| Crystal | Symmetry | Case | Functional | Ionization energy [eV] |
|---|---|---|---|---|
| 1T-Sc2CCl2 | - | two-dimensional (2D) nanosheet, number of layers: 3 | HSEsol | 6.42 |
| trigonal In3P2Sb | P3m1 | (11-20)-oriented surface, 4.4 Å thick | DFT-LDA | 5.40 |